1. C22H16Ag4N14O12 (P-1, No. 2): r²SCAN+rVV10 shifted to the HSE06 gap long-wavelength refractive index 1.84, electronic dielectric constant 3.40, n at 589 nm 1.89, birefringence Δn at long wavelengths 0.341, 589 nm birefringence 0.370, V_d 26